Crystal & Symmetry & System & Method & Remark & Result \\
\hline
Sn6CO2 & P-31m & - & DFT-r2SCAN & - & volumetric mass density 6.894 g/cm^3; mean NN distance 2.446 Å; unit cell dimension a 6.457 Å; c 5.045 Å; mean Sn-site bond distance (CN = 3) 2.491 Å \\
Rb2SBr4 & I4/mmm & - & AM05 & doubtful & mh* (harmonic average over directions) 7.243 m0 \\
VTaSSe3 & P3m1 & - & rev-vdW-DF2 & - & cell volume per atom 20.1 Å³ per atom \\
Sc4RuCo & I422 & at 8 GPa & SevenNet-l3i5 (machine-learned potential) & - & cell volume per atom 18.1 Å³ per atom \\